Q: What does r²SCAN+SOC give for the PtAu(100) surface (Cmmm, No. 65) (9.7 Å thick layer)?
A: The work function is 4.95 eV.

Experiment gives Te (P3121) a work function of 4.7 eV (contact potential).
Q: What does r²SCAN+D3(BJ)+SOC give for the Te(110) surface (Pm-3m, No. 221) (11.1 Å thick layer)?
A: The work function is 4.80 eV.

Q: What does hybrid DFT (HSE06) give for the ScAg<sub>3</sub>Zn<sub>2</sub>(10-10) surface (P6<sub>3</sub>/mmc, No. 194) (7.7 Å thick layer)?
A: The work function is 4.12 eV.

Q: What does HISS+SOC give for a 2D form of SbP (P-1, No. 2) (4 layers thick) (remark: doubtful)?
A: The work function is 4.62 eV.

Task: estimate the DFT-PBEsol result for the CaY<sub>4</sub>Rh<sub>5</sub>(110) surface (P4/mmm, No. 123) (7.2 Å thick layer).
Answer: work function 3.77 eV

Q: What does hybrid DFT (HSE06) give for the MnIr<sub>4</sub>(001) surface (I4/m, No. 87) (5.7 Å thick layer) (remark: not the ground state)?
A: The work function is 5.17 eV.

Task: estimate the DFT (LDA) result for the IrIn<sub>2</sub>(101) surface (I4/mcm, No. 140) (12.8 Å thick layer).
Answer: work function 4.52 eV

Task: estimate the DFT (r2SCAN) result for the Hf<sub>2</sub>Te<sub>3</sub>(010) surface (P2<sub>1</sub>/m, No. 11) (9.7 Å thick layer).
Answer: work function 4.38 eV

Q: What does hybrid DFT (HSE06) give for the ordered W<sub>0.75</sub>Mo<sub>0.25</sub>(100) surface (I4/mmm, No. 139) (11.1 Å thick layer)?
A: The work function is 4.79 eV.

Q: What does HISS give for a thin film exposing the (100) face of Pd<sub>7</sub>In (approximately 8 Å thick, with Cd on the outermost In sites)?
A: The work function is 5.01 eV.

Task: estimate the DFT-PBEsol result for the (11-20) surface of TaMo2CN2 (P-6m2) (5.8 Å film).
Answer: work function 4.41 eV

Q: What does DFT (LDA) give for the Y<sub>3</sub>Cu(110) surface (P4/mmm, No. 123) (9.8 Å thick layer)?
A: The work function is 2.43 eV.

Task: estimate the DFT (r2SCAN) result for the CrPd<sub>8</sub>(100) surface (I4/mmm, No. 139) (8.2 Å thick layer) (remark: not the ground state).
Answer: work function 4.68 eV

Task: estimate the DFT (r2SCAN) result for the SrPtAl<sub>2</sub>Si(100) surface (I4mm, No. 107) (6.3 Å thick layer).
Answer: work function 3.91 eV

Q: What does hybrid DFT (HSE06) give for the FePt<sub>2</sub>Au(11-20) surface (R-3m, No. 166) (5.5 Å thick layer)?
A: The work function is 4.88 eV.

Task: estimate the DFT (r2SCAN) result for the VMo<sub>4</sub>Ge<sub>3</sub>(101) surface (I4/mcm, No. 140) (10.9 Å thick layer).
Answer: work function 4.35 eV

Task: estimate the optB88-vdW result for the Ti<sub>2</sub>CrCN<sub>2</sub>(010) surface (Immm, No. 71) (8.3 Å thick layer).
Answer: work function 3.80 eV

Q: What does hybrid DFT (HSE06) give for a thin film exposing the (101) face of IrAuSn<sub>4</sub> (roughly 11 Å in thickness, a {111} face of the cubic parent, outermost tin substituted with lead)?
A: The work function is 3.80 eV.

Q: What does r²SCAN+D3(BJ)-ATM give for the YCuSi(11-20) surface (P6<sub>3</sub>/mmc, No. 194) (10.2 Å thick layer)?
A: The work function is 3.93 eV.

Task: estimate the DFT (r2SCAN) result for the Mo<sub>2</sub>Cr(0001) surface (P-3m1, No. 164) (13.2 Å thick layer).
Answer: work function 3.89 eV

Task: estimate the DFT-PBEsol result for the α′-Ag<sub>3</sub>In(111) surface (Pm-3m, No. 221) (7.2 Å thick layer).
Answer: work function 4.55 eV

Task: estimate the DFT (r2SCAN) result for the Y<sub>3</sub>Ru<sub>2</sub>Ni(110) surface (P4/mmm, No. 123) (9.5 Å thick layer).
Answer: work function 3.55 eV

Task: estimate the HSEsol result for the Y<sub>3</sub>Bi<sub>2</sub>S(10-10) surface (P-3m1, No. 164) (14.6 Å thick layer).
Answer: work function 3.39 eV

Q: What does DFT (r2SCAN) give for the RhPt<sub>2</sub>B(100) surface (Pmmn, No. 59) (8.3 Å thick layer) (remark: doubtful: the cells may differ in a second way, such as a distortion that only some of them made, so their differences needn't come from the stated change)?
A: The work function is 5.22 eV.